First-principles data

Task: estimate the r2SCAN result for orthorhombic Ag<sub>2</sub>Ca<sub>3</sub>Rh in Cmmm.
Answer: interband contribution to ε<sub>2</sub> at 0.5 eV 68, interband contribution to ε<sub>2</sub> at 0.75 eV 61, interband contribution to ε<sub>2</sub> at 1 eV 39, interband contribution to ε<sub>2</sub> at 1.25 eV 22, interband contribution to ε<sub>2</sub> at 1.5 eV 14 and interband contribution to ε<sub>2</sub> at 2 eV 8.7

Task: estimate the r2SCAN result for tetragonal GaIrNiSc in I-4m2.
Answer: interband contribution to ε<sub>2</sub> at 3 eV 14 and interband contribution to ε<sub>2</sub> at 5 eV 12

Q: What does r2SCAN give for orthorhombic PtTa<sub>2</sub> in Fmmm?
A: The interband contribution to ε<sub>2</sub> at 0.5 eV is 38, the interband contribution to ε<sub>2</sub> at 0.75 eV is 30, the interband contribution to ε<sub>2</sub> at 1 eV is 27, the interband contribution to ε<sub>2</sub> at 1.25 eV is 31, the interband contribution to ε<sub>2</sub> at 1.5 eV is 23 and the interband contribution to ε<sub>2</sub> at 2 eV is 27.

Q: What does r2SCAN give for monoclinic IrRu<sub>2</sub> in C2/m?
A: The interband contribution to ε<sub>2</sub> at 3 eV is 31 and the interband contribution to ε<sub>2</sub> at 5 eV is 8.6.